Computed values

beta-silicon nitride, Ta_Si defect by DD-RSH-CAM → distance from the Ta atom to its nearest neighbour, N (charge -3) 1.79 Å, displacement of the Ta atom from the lattice site (charge -3) 0.80 Å